Computed values

MnCoSi (space group Pnma)
functional: revPBE
net magnetization: 0.98 μB per atom